DFT results

SiH(NMe2)3 adsorbed on W(110), with half a layer of O in threefold hollows (2×1) (coverage 0.88 per nm², intact) was studied in vdW-DF2 (remark: at best metastable, as a reacted form is lower in r2SCAN+rVV10), where its d_min(N_ads-W_surf) equals 2.38 Å.